Computed values

formula	space group	case	method	result	lab value
Cr₅S₈	C2/m	-	r2SCAN	K0 70 GPa	-
PdFe₂	I4/mmm	-	r2SCAN	density 9.15 g/cm^3; E_coh per atom 4.52 eV per atom; density of states at the Fermi energy 0.813 per eV per atom	-
CoCrP	Pnma	-	r2SCAN	V/N 11.5 Å3/atom	-
K2Ga2Te3	R32	-	r2SCANh	calculated band gap 1.97 eV	-
Co3Bi	P4/nmm	-	r2SCAN+rVV10	V/N 16.2 Å3/atom	-
ZrO₂	I4/m	-	r2SCAN	G 32 GPa; modulus of elasticity in tension 87 GPa	ZrO2 (monoclinic, P21/c): shear modulus = 97 GPa (polycrystal, extrapolated to zero porosity); ZrO2 (phase not stated): Young's modulus = 200 GPa
Co₂CuSe₃	Pnma	-	r2SCAN+rVV10	density 5.78 g/cm^3; energy above the convex hull of competing phases 120 meV per atom; E_coh per atom 3.91 eV per atom; density of states at the Fermi energy 0.52 per eV per atom	-
SnZn₄O₅	Pm	-	r2SCAN+rVV10	ΔHf -1.59 eV per atom	-
Cr₂HoO₅	Cmcm	-	r2SCAN+U	K0 164 GPa	-
ZrP₂S₆	P4₂/m	-	G₀W₀@r2SCAN, before the exciton	calculated G₀W₀ quasiparticle gap (excitonic effects neglected) 2.91 eV	-
Co₅Si₃	P6₃/mcm	(112̄2) surface	r2SCAN	work function Φ 4.74 eV	-
Ba₈Na₄IBr₃O₂₄	Pm3̄m	(111) surface	r2SCAN	surface energy 0.79 J/m²	-